First-principles data

Nb₄Ta₂As₃P₃ in C2, monoclinic by HSE06 hybrid DFT => calculated gap between filled and empty levels 0.000 eV
Al₆Ti in C2/m, monoclinic, neutral aluminum vacancy (V(Al)) (next to 12 Al), Ti-rich environment, 56 atoms per supercell by HSE06 hybrid DFT (remark: doubtful: it includes the strain energy of another functional's geometry) => formation energy 0.62 eV
V₂TaHfGe₂ in P4mm, tetragonal, neutral hafnium-on-vanadium antisite (Hf(V)), 24-atom supercell, referenced to the pure elements by r2SCAN+SOC (remark: doubtful: it includes the strain energy of another functional's geometry) => formation energy 0.64 eV
Pd11SiIn4 in Immm, middle pair by HSE12s => density of states within about 0.4 eV of the Fermi level 0.268 states/eV per atom
CuSbSe in Pnma by r2SCAN meta-GGA => calculated band gap 0.00 eV
CaBa₂TeO₆, film, in (110) orientation,, film thickness ~12 Å by HSE06 hybrid DFT => calculated smallest direct gap 3.882 eV
TlHg₂AgS₄ in I4̄2m, tetragonal, cadmium at the mercury position (Cd(Hg)), 1/8 substitution by DFT (PBEsol) => substitution energy -0.85 eV
Ca3ZnN in Pm-3m by r2SCAN meta-GGA => lattice constant a 4.869 Å
ScTeSe₄ in C2/m, monoclinic, two-dimensional structure, 1 layer thick by rVV10 => density of states within about 0.2 eV of the Fermi level 0.624 states/eV per atom
Zr₆NO₂(001) surface in Pnnm, orthorhombic, 4.9 Å thick film by vdW-DF2 => density of states within about 0.2 eV of the Fermi level 0.680 states/eV per atom
CdVTaBr₆ in Cm, monoclinic by DFT-LDA => magnetic moment 0.10 μB/atom
AuNiTe₄ in P2/m, monoclinic, arsenic at the gold position (As(Au)), 1/4 substitution by PBEsol+DMFT => largest lasting moment of a d shell in the paramagnet 0.108 μB, largest instantaneous moment of a d shell 1.020 μB
SnTiHf₂Te₈ in P2/m, monoclinic by r2SCAN+D3(BJ) => formation energy -0.71 eV/atom
Mg2CdS3 in Fdd2 by HLE17 => calculated smallest direct gap 3.562 eV
Sr2MgAg in P4/mmm by HSE06 hybrid DFT (remark: doubtful: it includes the strain energy of another functional's geometry) => formation energy -0.11 eV/atom
scheelite-type lutetium orthovanadate(101) surface, 4.5 Å thick film by r2SCAN meta-GGA => electron affinity 3.54 eV